First-principles data

| formula | symmetry | expt. | method | formation energy per atom [eV atom⁻¹] |
|---|---|---|---|---|
| cubic SrZrO3 | No. 221 | SrZrO3 (Pnma): formation enthalpy -1767.3 kJ/mol (298 K) | HSE | -3.37 |
| TmBO3 | Ama2 | - | r²SCAN | -3.33 |
| AuO(OH) | No. 31 | - | HSE | -0.34 |
| Ag2SnTe2 | No. 164 | - | r2SCAN+rVV10 | -0.13 |